Relaxed structures from a DFT study of interstitial N in ZrO2 (P21/c)

They can include metastable forms and reference structures, such as a clean host or a free molecule. Learned potentials proposed many of the starting structures, and made any amorphous part.

A periodic cell (NO96Zr48, charge -1), relaxed in HSE06:
145
Lattice="-4.2917 -10.4497 -5.2508 4.2917 -10.4497 5.2508 -11.1685 5.2249 5.2802" pbc="T T T"
Zr -3.386 -10.225 -3.709
O -4.952 -9.102 -2.726
O -4.502 -11.79 -2.485
O -4.491 -6.561 -2.497
O -2.61 -14.769 -1.829
O -7.773 -9.549 -1.794
O -2.621 -9.549 -1.822
O -2.612 -4.304 -1.84
Zr -6.061 -10.664 -1.495
Zr -6.059 -5.445 -1.512
Zr -3.819 -13.288 -1.089
Zr -8.968 -8.051 -1.066
Zr -3.814 -8.05 -1.083
O -2.103 -17.366 -0.764
O -7.25 -12.165 -0.769
O -2.13 -12.159 -0.781
O -12.416 -6.935 -0.764
O -7.254 -6.94 -0.764
O -2.105 -6.93 -0.786
O -0.228 -19.618 -0.103
O -5.384 -14.406 -0.106
O -0.21 -14.388 -0.124
O -10.529 -9.178 -0.103
O -5.384 -9.169 -0.092
O -0.218 -9.17 -0.128
O -10.533 -3.965 -0.097
O -5.371 -3.95 -0.117
O -0.234 -3.943 -0.111
O -4.926 -11.712 0.145
O -10.083 -6.496 0.148
O -4.925 -6.489 0.128
O -3.053 -13.969 0.795
O -3.044 -8.731 0.801
O -13.361 -3.516 0.828
O -8.186 -3.512 0.76
O -3.042 -3.511 0.808
O -8.217 -8.709 0.856
Zr -1.332 -18.057 1.113
Zr -6.486 -12.838 1.123
Zr -1.352 -12.836 1.116
Zr -11.646 -7.613 1.132
Zr -6.499 -7.598 1.143
Zr -1.33 -7.613 1.104
Zr -11.652 -2.394 1.137
Zr -6.497 -2.382 1.12
Zr -1.342 -2.384 1.126
Zr -4.247 -15.453 1.544
Zr 0.915 -15.436 1.516
Zr 0.919 -10.239 1.546
Zr -9.405 -4.97 1.541
Zr -4.239 -5.008 1.538
Zr 0.913 -4.998 1.534
Zr -9.401 -10.237 1.562
Zr -4.252 -10.215 1.552
Zr -4.244 0.228 1.552
O -7.673 -11.342 1.842
O -7.68 -6.062 1.823
O -2.521 -6.116 1.842
O -2.538 -16.575 1.857
O -2.55 -11.346 1.856
O -12.855 -6.13 1.876
O -7.691 -0.91 1.873
O -2.541 -0.893 1.875
O -5.807 -14.329 2.525
O -0.653 -14.331 2.503
O -10.978 -9.099 2.514
O -5.821 -9.106 2.536
O -0.647 -9.11 2.505
O -10.982 -3.881 2.531
O -5.79 -3.861 2.513
O -0.652 -3.884 2.519
O -5.802 1.349 2.522
O -5.314 -6.552 2.734
O -5.353 -17.016 2.778
O -10.529 -11.815 2.774
O -5.36 -11.786 2.774
O -0.224 -11.791 2.784
O -10.514 -6.552 2.773
O -0.202 -6.57 2.765
O -10.515 -1.338 2.785
O -5.355 -1.331 2.784
O -8.579 -4.168 3.329
O -8.635 -14.781 3.447
O -3.469 -14.768 3.42
O -3.477 -9.531 3.426
O 1.686 -9.517 3.429
O -3.473 -4.326 3.436
O -8.619 0.916 3.438
O -8.734 -9.718 3.479
Zr -1.776 -10.661 3.745
Zr -1.773 -5.453 3.743
Zr -6.915 -5.418 3.711
Zr -6.925 -15.903 3.753
Zr -12.06 -10.656 3.76
Zr -6.94 -10.685 3.763
Zr -12.081 -5.451 3.77
Zr -12.07 -0.201 3.755
Zr -6.922 -0.218 3.759
O -7.641 -7.506 4.068
Zr -9.835 -13.293 4.182
Zr -4.678 -13.279 4.169
Zr 0.48 -13.277 4.169
Zr -4.7 -8.054 4.18
Zr 0.486 -8.05 4.166
Zr -9.777 -8.031 4.188
Zr -9.823 -2.83 4.174
Zr -4.669 -2.83 4.175
Zr -9.84 2.39 4.168
O -8.105 -12.21 4.482
O -2.971 -12.144 4.479
O 2.16 -12.136 4.535
O -2.963 -6.945 4.474
O -8.137 -1.67 4.526
N -8.402 -6.471 4.763
O -1.077 -9.174 5.141
O -6.171 -9.264 5.189
O -6.227 -3.942 5.152
O -5.79 -11.759 5.413
O -10.933 -11.71 5.408
O -0.643 -11.712 5.408
O -11.012 -6.484 5.438
O -5.738 -6.484 5.394
O -0.634 -6.49 5.395
O -10.946 -1.254 5.416
O -5.788 -1.274 5.407
O -10.943 3.958 5.414
O -9.026 -8.754 6.04
O -3.889 -8.738 6.067
O 1.249 -8.731 6.066
O -9.043 -3.55 6.052
O -3.902 -3.505 6.069
O -9.064 1.709 6.064
Zr -7.368 -7.557 6.305
Zr -2.203 -7.617 6.369
Zr -7.356 -2.393 6.383
Zr -5.114 -10.227 6.812
Zr -5.104 -4.999 6.802
O -8.551 -11.343 7.114
O -3.386 -6.115 7.108
O -8.563 -0.911 7.136
O -8.621 -6.189 7.274
O -6.67 -9.108 7.805
O -6.675 -3.892 7.785
O -6.217 -6.555 8.019
Zr -7.788 -5.459 9.028

A periodic cell (NO96Zr48, charge -2, net moment 1 μB), relaxed in HSE06:
145
Lattice="-4.2917 -10.4497 -5.2508 4.2917 -10.4497 5.2508 -11.1685 5.2249 5.2802" pbc="T T T"
Zr -3.423 -10.242 -3.733
O -4.942 -9.092 -2.718
O -4.456 -11.744 -2.485
O -4.509 -6.581 -2.503
O -7.678 -9.521 -1.869
O -2.61 -14.768 -1.834
O -2.61 -9.549 -1.839
O -2.691 -4.475 -1.845
Zr -6.038 -10.738 -1.471
Zr -6.064 -5.454 -1.521
Zr -3.82 -13.282 -1.115
Zr -8.944 -8.1 -1.132
Zr -3.819 -8.071 -1.096
O -2.09 -17.394 -0.81
O -2.102 -12.159 -0.797
O -12.392 -6.956 -0.776
O -2.092 -6.968 -0.795
O -7.251 -6.939 -0.782
O -7.343 -12.067 -0.569
O -0.18 -19.585 -0.119
O -5.39 -14.381 -0.115
O -0.224 -14.397 -0.141
O -10.51 -9.178 -0.117
O -5.362 -9.17 -0.068
O -0.216 -9.182 -0.138
O -10.52 -3.961 -0.103
O -5.408 -3.974 -0.13
O -0.195 -4.004 -0.126
O -10.063 -6.497 0.137
O -4.921 -6.504 0.137
O -4.928 -11.733 0.156
O -2.041 -0.331 0.645
O -3.041 -3.606 0.689
O -3.053 -13.947 0.785
O -8.174 -8.769 0.783
O -3.035 -8.748 0.798
O -13.338 -3.525 0.82
O -8.191 -3.513 0.811
Zr -1.422 -2.338 1.036
Zr -1.358 -18.079 1.107
Zr -1.34 -12.829 1.09
Zr -11.641 -7.611 1.11
Zr -6.484 -7.626 1.114
Zr -1.338 -7.613 1.103
Zr -11.648 -2.405 1.125
Zr -6.475 -2.372 1.116
Zr -6.508 -12.841 1.168
Zr 0.908 -15.477 1.506
Zr -4.24 -15.441 1.528
Zr 0.909 -10.215 1.518
Zr -9.389 -5.007 1.542
Zr -4.248 -4.999 1.516
Zr 0.899 -4.983 1.519
Zr -3.983 0.105 1.502
Zr -9.392 -10.228 1.551
Zr -4.243 -10.218 1.552
O -2.507 -16.512 1.821
O -2.538 -11.349 1.842
O -2.544 -6.132 1.849
O -7.713 -0.904 1.84
O -7.709 -11.364 1.937
O -12.83 -6.116 1.852
O -7.689 -6.138 1.86
N -2.811 -1.431 2.324
O -5.8 -14.345 2.532
O -0.661 -14.326 2.482
O -10.947 -9.102 2.514
O -5.816 -9.108 2.537
O -0.668 -9.098 2.48
O -10.947 -3.887 2.523
O -5.805 -3.891 2.499
O -0.645 -3.858 2.507
O -5.777 1.325 2.511
O -0.201 -11.789 2.733
O -5.33 -17.026 2.755
O -10.504 -11.779 2.781
O -5.358 -11.793 2.786
O -10.5 -6.566 2.771
O -5.359 -6.573 2.774
O -0.212 -6.547 2.756
O -5.422 -1.358 2.776
O -10.516 -1.345 2.783
O -8.608 -14.78 3.443
O -3.476 -14.768 3.426
O -3.481 -9.55 3.43
O 1.617 -9.549 3.446
O -8.622 -4.327 3.439
O -3.473 -4.299 3.413
O -8.634 0.907 3.423
O -8.626 -9.53 3.456
Zr -6.909 -15.921 3.739
Zr -12.074 -10.674 3.749
Zr -1.749 -10.666 3.739
Zr -12.078 -5.44 3.737
Zr -1.778 -5.427 3.732
Zr -6.916 -0.204 3.72
Zr -6.921 -10.667 3.779
Zr -6.911 -5.442 3.75
Zr -12.083 -0.229 3.757
Zr 0.477 -13.339 4.094
Zr -9.824 -13.296 4.171
Zr -4.666 -13.285 4.181
O 2.328 -12.501 4.174
Zr -4.67 -8.054 4.186
Zr -9.824 -8.047 4.182
Zr 0.45 -8.025 4.165
Zr -9.817 -2.825 4.178
Zr -4.657 -2.811 4.166
Zr -9.857 2.406 4.176
O -8.116 -12.163 4.499
O -2.964 -12.15 4.479
O -8.122 -6.923 4.506
O -2.969 -6.931 4.475
O -8.116 -1.709 4.481
O -1.105 -9.174 5.08
O -6.228 -3.942 5.135
O -6.241 -9.169 5.169
O -0.605 -11.758 5.356
O -10.945 -11.716 5.399
O -5.786 -11.719 5.404
O -10.943 -6.486 5.396
O -5.794 -6.489 5.41
O -0.654 -6.456 5.373
O -10.939 -1.286 5.413
O -5.794 -1.26 5.411
O -10.854 3.915 5.394
O -9.083 -8.708 6.1
O -3.898 -8.739 6.059
O 1.115 -8.52 6.108
O -9.066 -3.489 6.075
O -3.904 -3.542 6.071
O -9.042 1.706 6.065
Zr -2.158 -7.656 6.372
Zr -7.376 -7.575 6.425
Zr -7.345 -2.383 6.383
Zr -5.114 -10.216 6.805
Zr -5.117 -5.015 6.826
O -8.533 -11.348 7.085
O -3.387 -6.152 7.115
O -8.546 -6.053 7.111
O -8.546 -0.89 7.111
O -6.691 -9.105 7.784
O -6.661 -3.863 7.786
O -6.231 -6.558 8.039
Zr -7.908 -5.473 9.152
